{"formula": "BaPd3Ge", "sg": "Imma, No. 74", "xc": "TM", "N(E) within ~0.4 eV of EF [states/eV per atom]": 0.425}